DFT results

Compound, Space group, Case, Theory, Work function Φ [eV], experiment
VCrP, Pnma, (112) surface, r2SCAN+rVV10, 4.3, -
TbYSb2, P-3m1, (10-12) surface plane, r2SCAN+rVV10, 3.9, -
HfV2, P63/mmc, (10-10) surface plane, r2SCAN, 3.8, -
A15 Mo3Ga, Pm-3n, (221) surface, r2SCAN, 4.2, -
La3PbC, Pm-3m, (211) surface plane, r2SCAN+rVV10, 2.6, -
Zr3C, P-3m1, (01-13) surface, r2SCAN+rVV10, 3.5, -
BaPdPt2, R-3m, (10-14) surface plane, PBEsol, 3.1, -
Ni5Ir2Zn, P4/mmm, (201) surface plane, r2SCAN, 5.0, -
Hf5TiTe4, Cmmm, (100) surface plane, r2SCAN+D4, 4.0, -
Zr2B3H, R-3m, (0001) surface, r2SCAN, 4.0, -
Au5Bi2Sb4, C2/c, (134) surface plane, r2SCAN+D4, 4.5, -
Mg2Ni3Pt, R-3m, (11-20) surface plane, r2SCAN, 4.2, -
CuAs, P63/mmc, (20-21) surface plane, r2SCAN, 4.9, -
Sc2In2N, R-3m, (0001) surface, r2SCAN, 4.4, -
SrSn2Bi, R-3m, (0001) surface plane, r2SCAN+rVV10, 3.5, -
RbIr4GaAl2Si, P4/nmm, (001) surface plane, r2SCAN, 1.9, -
tantalum triselenide, P21/m, (101) surface plane, r2SCAN+rVV10, 4.9, -
Zr2TiSi, P42/n, (210) surface plane, r2SCAN, 3.8, -
zirconium(III) nitride, P63/mmc, (10-11) surface plane, LDA, 3.3, ZrN (Fm-3m): work function = 3.9 eV
Eu4ZrN4, C2/m, (001) surface plane, r2SCAN, 2.3, -
Mn5Co6Si, Immm, (100) surface plane, r2SCAN, 4.5, -
Mg2NiIr5B2, P4/mbm, (110) surface plane, r2SCAN, 4.5, -
Nb2RePtB5, P-3m1, (0001) surface, r2SCAN, 5.1, -
Sc3ZrGaSi2Te, Cmcm, (010) surface, r2SCAN+rVV10, 3.9, -